Computed values

| Compound | System | Functional | Result |
|---|---|---|---|
| gaseous Os(OH)2⁻ | quartet, anion of: dihydroxoosmium | ωB97X-D3(BJ) | Os-O distance (center to ligand) 1.971 Å; O-Os-O angle 178 degrees |
| gaseous OsO2Cl⁻ | singlet, anion of: chlorodioxoosmium | ωB97X-D3(BJ) | Os-O distance (center to ligand) 1.699 Å; Os-Cl distance 2.296 Å; Cl-Os-O angle 113 degrees; O-Os-O angle 135 degrees |
| gaseous Os(OH)4⁻ | quartet, anion of: tetrahydroxoosmium | ωB97X-D3(BJ) | Os-O distance (center to ligand) 1.967 Å; smallest O-Os-O angle 90 degrees; largest O-Os-O angle 180 degrees |
| gaseous OsO2Cl2⁻ | doublet, anion of: dichlorodioxoosmium | ωB97X-D3(BJ) | Os-O distance (center to ligand) 1.723 Å; Os-Cl distance (center to ligand) 2.305 Å; Cl-Os-Cl angle 87 degrees; Cl-Os-O angle 113 degrees; O-Os-O angle 115 degrees |